Simulation summary

* gas-phase reaction between SiHCl3 and SiHCl yielding the insertion product SiHCl2SiHCl2: r2SCAN-D4//ωB97X-D3(BJ) (remark: the same calculation in ωB97M-V missed its lab check on activation energies) ΔH‡ (298 K, singlet path, vs. separated reactants) -14.3 kJ/mol
* reaction of TiCl3I with HI to form TiCl2I2 and HCl in the gas phase: r2SCAN-D4//ωB97X-D3(BJ) (remark: the same calculation in ωB97M-V missed its lab check on activation energies) ΔH‡ (298 K, singlet path, vs. separated reactants) 49.1 kJ/mol
* gas-phase protolysis SiH(N(CH3)2)3 + N2H4 → Si(N(CH3)2)3(NHNH2) + H2: ωB97M-V//ωB97X-D3(BJ) (remark: this method missed its lab check on activation energies) ΔH‡ (298 K, singlet path, vs. separated reactants) 143.0 kJ/mol
* protonolysis reaction NbCl5 + CH3C(O)OH → Nb(CH3C(O)O)Cl4 + HCl in the gas phase: PBE0-D3(BJ)//ωB97X-D3(BJ) (remark: the same calculation in ωB97M-V missed its lab check on activation energies) ΔH‡ (298 K, singlet path, vs. separated reactants) 1.2 kJ/mol